ordered In$_{0.375}$Ga$_{0.625}$As (P3m1) by HSE06 hybrid DFT → computed electronic band gap 0.60 eV
Sn$_{3}$Si$_{6}$C (Imm2), (001) biaxial strain, ε = +3% by TASK → electronic DOS in a window of about ±0.2 eV centered on the Fermi energy 0.138 states/eV per atom
Pd$_{2}$NiIn$_{4}$ (R-3m), in the Pd$_{2}$NiSn$_{4}$ lattice by HSE06 hybrid DFT → electronic DOS in a window of about ±0.2 eV centered on the Fermi energy 0.399 states/eV per atom
Ir$_{2}$AsPO$_{8}$ (Imm2) by r2SCAN meta-GGA → volumetric mass density 8.714 g/cm^3, nearest-neighbor distance averaged over all atoms 1.783 Å, lattice parameter along the a axis 6.297 Å, unit-cell parameter b 6.357 Å, c-axis length 5.887 Å, As–neighbour distance averaged over the 6 closest atoms 1.894 Å
LiAuH$_{2}$ (R-3m), +3% uniaxial strain parallel to [0001] by mBEEF → volume per atom 10.8 Å3/atom
AlB2N2P (I-4m2) by PET-OMAD-S+D3(BJ) (machine-learned potential) → wavenumber of the lowest-lying optical phonon at the Brillouin zone centre (negative if imaginary) 289.3 1/cm, mean κ$_{lat}$ (T = 300 K) 57.95 W/(m·K), lattice thermal conductivity perpendicular to the c axis at 300 K 63.48 W/(m·K), lattice thermal conductivity parallel to c (300 K) 46.89 W/(m·K), κ$_{l}$,avg (300 K, no isotope scattering) 59.34 W/(m·K)
Cr$_{6}$AlGaN$_{2}$ (Fm-3m) by DFT (PBEsol) → bulk modulus 260 GPa
K$_{2}$ZnPbO$_{4}$ (P2/m), in the K$_{2}$CdPbO$_{4}$ lattice by evGW@r2SCAN → computed electronic band gap 2.59 eV